At the r²SCAN with HSE06 band edges level, ScRh on AlN(000-1) (remark: this method failed its lab check) shows a Φ_Bn of 2.62 eV and a Φ_Bp of 2.98 eV.
According to r²SCAN, largely disordered AuLu on amorphous ZrO2 with 2 O/nm² between them (remark: a learned potential made the glass; this method failed its lab check) has an effective work function of 3.429 eV.
At the r²SCAN+rVV10 level, Im-3m Ta(110) on Pnma AlO2H(100) (remark: this method failed a lab check: work of separation) shows a work of interfacial separation of 0.75 J/m².
At the r²SCAN+rVV10 with HSE06 band edges level, the TiO2(001) (brookite type)/Na(110) interface shows a Φ_Bn of 0.31 eV.
According to r²SCAN with HSE06 band edges, a NiAs contact to N-terminated diamond(001) (remark: this method failed its lab check) has a Φ_Bn of 2.86 eV and a Φ_Bp of 2.44 eV.
According to r²SCAN+rVV10, the A-type sesquioxide-structured La2O3(0001)/Pd(001) interface (remark: this method failed a lab check: a work of adhesion's change between two substrates) has a work of separation (WoS) of 1.40 J/m², a work of adhesion W_ad (at most 2γ_metal) of 1.40 J/m² and a Young contact angle θ_Y of 110 °.
According to r²SCAN+rVV10 with HSE06 band edges, I41/a SrWO4(001) on I-42m NiSi3P4(100) has a hole barrier from SrWO4 into NiSi3P4 of -2.63 eV and an electron barrier from NiSi3P4 into SrWO4 of 2.41 eV.
At the r²SCAN with HSE06 band edges level, Er on CdZnTe2(001) (remark: this method failed a lab check: a barrier's change between two contacts on one III–V crystal; this method failed a lab check: a barrier's change between two nitrides or other such compounds on Si or Ge; 4f levels left out) shows a Φ_Bn of 0.28 eV and a Φ_Bp of 1.20 eV.
At the r²SCAN+rVV10 with HSE06 band edges level, a FePt(101) contact on MgSb2O6(001) (remark: this method failed a lab check: a barrier's change between two metals on one substrate) shows a Φ_Bn of 0.81 eV and a Φ_Bp of 2.46 eV.
According to HSE06 + spin-orbit coupling, a Zn0.375Mg0.625S0.6875Se0.3125/ZnSe1−xTex (x = 0.1875) heterostructure, pseudomorphic on GaAs(110) has an electron barrier from Zn0.375Mg0.625S0.6875Se0.3125 into ZnSe0.8125Te0.1875 of -0.188 eV, a hole barrier from Zn0.375Mg0.625S0.6875Se0.3125 into ZnSe0.8125Te0.1875 of -1.238 eV, a calculated bandgap of Zn0.375Mg0.625S0.6875Se0.3125 of 3.446 eV and a calculated bandgap of ZnSe0.8125Te0.1875 of 2.020 eV.
According to r²SCAN+rVV10 with HSE06 band edges, a CoGe2(201) contact on Cu3NbS4(110) (remark: this method failed a lab check: a barrier's change between two metals on one substrate) has a Φ_Bn of 1.24 eV and a Φ_Bp of 1.34 eV.
At the r²SCAN+rVV10 level, Pnma Ni2Si(101) on P-3m1 CaMg2N2(10-11) shows a minimum atom–atom distance between film and substrate of 1.78 Å and an interface dipole of 2.69 eV.
At the r²SCAN level, CoSi2 on Si(111), with segregated Pt shows an interface energy of 0.11 J/m².
At the r²SCAN+rVV10 level, Ir(111) grown on SrMg2Bi2(0001) (remark: this method failed a lab check: work of separation) shows a work of interfacial separation of 2.24 J/m².
According to r²SCAN+rVV10, AlSb(110) grown on ZnSnSb2(110) has a work of separation (WoS) of 1.39 J/m², a d_min across the interface of 2.62 Å and an interface dipole of -0.02 eV.
At the r²SCAN+rVV10 with HSE06 band edges level, ZnAl2Te4(100)/TiPtSn(100) shows a hole barrier from ZnAl2Te4 into TiPtSn of -0.55 eV and an electron barrier from TiPtSn into ZnAl2Te4 of 0.44 eV.